Computed values

orthorhombic TaLa$_3$O$_7$ in Cmcm, at the lattice parameters of Y$_3$TaO$_7$ | DFT-HSE06 | calculated band gap: 5.32 eV; vs observed: unstrained TaLa3O7 (orthorhombic weberite, Cmcm): band gap 4.6 eV